crystal, symmetry, method, remark, direction-averaged hole mass mh (harmonic mean) [m_0]
K3BP2, C2/c, DFT (r2SCAN), -, 1.200
SrAuS2, C2/m, DFT (PBEsol), doubtful, 0.754